[r2SCAN] TiN [Fm-3m, cubic], ordered alloy with Ta substituting for 1 of 8 Ti atoms, neutral Ti7TaN8 cell of symmetry Fm-3m (remark: good to about 1 Å³): volume change per Ta atom relative to the pure host = 2.7 Å3